Calculated properties

Task: estimate the r2SCAN+rVV10 result for the band of the O-H stretch of OH bonded to Zr (the 2nd highest in wavenumber of 3 such; one mode per cell) at the reacting site before the step Zr-O-H* + HfCl4 → Zr-O-HfCl3* + HCl (earlier: ZrCl4 binds at O-H and loses Cl as HCl, then H2O replaces the grafted group's Cl with OH, releasing HCl (three times)) on α-cristobalite SiO2(101) with a single-silanol density of 4.9 nm⁻² (1.6 nm² cell).
Answer: mean length of the bonds involved in the stretch 0.960 angstrom and interatomic force constant along the bond axis, from the Cartesian Hessian 50.8 eV/Å²

Q: What does r2SCAN+rVV10 give for the band of the O-H stretch of hydrogen-bonded OH bonded to Ga and In (one mode per cell) at the reacting site before the step O-H* + WF6 → O-WF5* + HF on a-InGaZnO4 terminated by OH at an areal density of 6.9 nm⁻² (1.2 nm² cell) (remark: one small patch, and a learned potential made the glass)?
A: The mean length of the bonds involved in the stretch is 0.983 angstrom, the interatomic force constant along the bond axis, from the Cartesian Hessian is 40.0 eV/Å² and the H-bond length d(H···O) is 1.81 angstrom.